When La2Pd2GeAs (space group P-6m2) is calculated with DFT (r2SCAN), the shear elastic modulus is 33.2 GPa, the Young's modulus (Y) is 89.3 GPa, the Poisson's ratio is 0.34, the D_calc is 7.74 g/cc, the bulk modulus −V(∂P/∂V) is 91.2 GPa and the universal elastic anisotropy (AU) is 0.23.
When Y₅Ir₂ (space group #15) is calculated with DFT (r2SCAN), the shear elastic modulus is 23.7 GPa, the Young's modulus (Y) is 63.9 GPa, the Poisson's ratio is 0.35, the D_calc is 7.45 g/cc, the bulk modulus −V(∂P/∂V) is 70.6 GPa and the universal elastic anisotropy (AU) is 0.91.